First-principles data

[r²SCAN+rVV10] amorphous silicon nitride with 20 at.% incorporated H (SiN:H, simulated as Si44N62H26), reaction Si-N + H2 → Si-H + H-N of one molecule with one Si-N bond, product state at one 1.75 Å bond chosen for a low-energy transition state, attacked Si bonded to 4 N, leaving N bonded to 3 Si at 116° and 133° to that bond (remark: the glass is a bond-switching model; the attacked bond doesn't fully break): Si–N distance (attacked atom to leaving atom) = 2.16 Å, Si···H separation of the attacked centre and the guest molecule's attacking atom = 1.46 Å, r(attacking H···transferred H) = 3.23 Å, N(leaving)–H(transferred) distance = 1.02 Å
[r²SCAN+rVV10] vitreous Si4O5N2, reaction Si-N + NH3 → Si-NH2 + H-N of one molecule with one Si-N bond, in the activated complex formed at one typical 1.71 Å bond, where the attacked Si has 4 N ligands and the departing N binds 3 Si at 113° and 129° to that bond (remark: a learned potential made the glass; other bonds change too; the attacked bond doesn't fully break): Si–N distance (attacked atom to leaving atom) = 1.81 Å, separation between the Si under attack and the incoming molecule's N = 2.42 Å, distance of the transferred hydrogen atom from the molecule's nitrogen atom = 1.69 Å, N(leaving)–H(transferred) distance = 1.04 Å
[r²SCAN+rVV10] Si-rich hydrogenated amorphous silicon nitride (a-SiN:H, 13 at.% H, Si52N56H16 supercell), reaction Si-N + NH3 → Si-NH2 + H-N of one molecule with one Si-N bond, at one 1.78 Å bond picked for a low transition state, with the attacked Si bonded to 3 N and 1 Si, and the leaving N to 3 Si at angles of 103° and 113° to the bond, with the molecule beside it, before it reacts (remark: the glass is a bond-switching model): Si–N distance (attacked atom to leaving atom) = 1.86 Å, separation between the Si under attack and the incoming molecule's N = 1.99 Å, distance of the transferred hydrogen atom from the molecule's nitrogen atom = 1.03 Å, N(leaving)–H(transferred) distance = 2.54 Å
[r²SCAN+rVV10] hydrogenated a-SiCN containing 39 atom % H (Si36N22C28H54 supercell), reaction Si-N + HBr → Si-Br + H-N of one molecule with one Si-N bond, at one 1.76 Å bond picked as typical, with the attacked Si bonded to 1 H, 1 N and 2 C, and the leaving N to 3 Si at angles of 106° and 117° to the bond, in the product (remark: the glass is a bond-switching model): Si–N distance (attacked atom to leaving atom) = 2.97 Å, separation between the Si under attack and the incoming molecule's Br = 2.28 Å, distance of the transferred hydrogen atom from the molecule's bromine atom = 3.25 Å, N(leaving)–H(transferred) distance = 1.01 Å
[r²SCAN+rVV10] vitreous Hf2Si2O5N2, reaction Si-N + NH3 → Si-NH2 + H-N of one molecule with one Si-N bond, at one 1.7 Å bond picked as typical, with the attacked Si bonded to 2 O and 2 N, and the leaving N to 3 Si at angles of 122° and 123° to the bond, with the molecule beside it, before it reacts (remark: a learned potential made the glass; other bonds change too): Si–N distance (attacked atom to leaving atom) = 1.70 Å, separation between the Si under attack and the incoming molecule's N = 4.87 Å, distance of the transferred hydrogen atom from the molecule's nitrogen atom = 1.03 Å, N(leaving)–H(transferred) distance = 4.54 Å
[r²SCAN+rVV10] vitreous Si3N4, reaction Si-N + HF → Si-F + H-N of one molecule with one Si-N bond, after reaction at a single typical 1.74 Å bond, target Si originally 4-fold coordinated by N, leaving N 3-fold by Si at 93° and 145° to the bond (remark: a learned potential made the glass; the molecule splits at another bond first; the attacked bond doesn't fully break): Si–N distance (attacked atom to leaving atom) = 1.87 Å, separation between the Si under attack and the incoming molecule's F = 1.76 Å, distance of the transferred hydrogen atom from the molecule's fluorine atom = 2.66 Å, N(leaving)–H(transferred) distance = 1.04 Å
[r²SCAN+rVV10] amorphous SiOCN with 11% H (modelled as Si40O40N18C10H14), reaction Si-N + NH3 → Si-NH2 + H-N of one molecule with one Si-N bond, at one 1.75 Å bond picked for a low transition state and for a low product, with the attacked Si bonded to 2 O and 2 N, and the leaving N to 3 Si at angles of 125° and 126° to the bond, with the molecule beside it, before it reacts (remark: the glass is a bond-switching model): Si–N distance (attacked atom to leaving atom) = 1.75 Å, separation between the Si under attack and the incoming molecule's N = 3.92 Å, distance of the transferred hydrogen atom from the molecule's nitrogen atom = 1.02 Å, N(leaving)–H(transferred) distance = 3.18 Å
[r²SCAN+rVV10] vitreous Si2N2O, reaction Si-N + H2O → Si-OH + H-N of one molecule with one Si-N bond, one typical site with d(Si–N) = 1.75 Å, CN(attacked Si) = 4 N, CN(leaving N) = 3 Si, ∠Si–N–Si = 90° and 151° to this bond, evaluated in the reactant complex (remark: a learned potential made the glass; other bonds change too): Si–N distance (attacked atom to leaving atom) = 1.75 Å, separation between the Si under attack and the incoming molecule's O = 3.82 Å, distance of the transferred hydrogen atom from the molecule's oxygen atom = 0.98 Å, N(leaving)–H(transferred) distance = 3.13 Å